DFT results

Ba2BiI (P4/mmm) was studied in r²SCAN, where its energy of formation equals -1.59 eV/atom. Within TPSS, Sc3Ga (Immm) (remark: doubtful: it includes the strain energy of another functional's geometry) is found to have an energy of formation of -0.36 eV/atom. Within WC, tetragonal Ce₂CoNiN (P4/mmm, #123) is found to have an energy of formation of -0.58 eV/atom. Within HSE, hexagonal VCu₃ (P6₃/mmc, #194) (remark: not the ground state) is found to have an energy of formation of 0.07 eV/atom. trigonal Sn₉Si₇ (P3m1, #156) was studied in GGA-PBEsol, where its energy of formation equals 0.18 eV/atom. monoclinic Cs₃NaAu₂Sb₂ (Pm, #6) was studied in r²SCAN, where its energy of formation equals -0.58 eV/atom. CoPd2NiGe8 (C2) was studied in PET-OMat-S (machine-learned potential), where its energy of formation equals -0.17 eV/atom. Within vdW-DF-cx, rhombohedral Sb₄SSe₃Te₂ (R3m, #160) (remark: doubtful: it includes the strain energy of another functional's geometry) is found to have an energy of formation of -0.23 eV/atom. Within HSE, rhombohedral Mn₅Ge (R32, #155) (remark: not the ground state; doubtful) is found to have an energy of formation of 0.12 eV/atom. Within revTPSS, tetragonal GeSb₂S₄ (I4̄m2, #119) (remark: doubtful: it includes the strain energy of another functional's geometry) is found to have an energy of formation of -0.17 eV/atom. Within r²SCAN, rhombohedral MgHgMn₂Te₄ (R3m, #160) (remark: not the ground state) is found to have an energy of formation of -0.59 eV/atom. Within RPA@r2SCAN, cubic MoAg (Pm3̄m, #221) is found to have an energy of formation of 0.94 eV/atom. CuZn2Ge (P63/mmc) was studied in vdW-DF-C09 (remark: doubtful: it includes the strain energy of another functional's geometry), where its energy of formation equals 0.12 eV/atom. Within GGA-PBEsol, tetragonal GdAuOSe (P4/nmm, #129) is found to have an energy of formation of -1.85 eV/atom. rhombohedral C₅As₄ (R3c, #161) was studied in r2SCAN+D4, where its energy of formation equals 1.37 eV/atom. rhombohedral CdPb₃Se₂Te₂ (R3m, #160) was studied in r²SCAN, where its energy of formation equals -0.56 eV/atom. Within r²SCAN, orthorhombic Ga₅BP₄Sb₂ (Pmm2, #25) is found to have an energy of formation of -0.20 eV/atom. Within GGA-PBEsol, Sb2Te3 (R-3c) is found to have an energy of formation of 0.00 eV/atom. Experiment gives Sb2Te3 (rhombohedral, R-3m) a formation enthalpy of -56.5 kJ/mol (298 K). orthorhombic BaSr₂Hg₄ (Immm, #71) was studied in HSE, where its energy of formation equals -0.54 eV/atom. Within MACE-MPA-0 (machine-learned potential), tetragonal Ti₈MoWNi₆ (I4/mmm, #139) is found to have an energy of formation of -0.30 eV/atom. InAl3N3As (Cm) was studied in GGA-PBEsol, where its energy of formation equals -0.61 eV/atom. C12H4N2Se2 (P-1) was studied in LDA (remark: doubtful: it includes the strain energy of another functional's geometry), where its energy of formation equals 0.45 eV/atom. Within LAK, tetragonal Co₄AuGa₅ (P4/mmm, #123) (remark: doubtful: it includes the strain energy of another functional's geometry) is found to have an energy of formation of -0.01 eV/atom. rhombohedral Pt₃Ag₅ (R3̄m, #166) was studied in PET-MAD-S 1.6 (machine-learned potential), where its energy of formation equals -0.02 eV/atom.